Calculated properties

orthorhombic Pd3Au (Pmm2, no. 25) by hybrid DFT (HSE06) (remark: doubtful: it includes the strain energy of another functional's geometry) -> energy of formation -0.03 eV/atom
tetragonal Au4In2SnBi3Sb2 (I-42m, no. 121) by DFT (PBEsol) -> bulk modulus 78 GPa
tetragonal WPd2In (P4/mmm, no. 123) by DFT (PBEsol) (remark: without LO-TO splitting) -> top optical phonon 177 cm-1
CdHg4SeS2Te2 (Cm) by DFT (PBEsol) -> volume 29.3 Å³/atom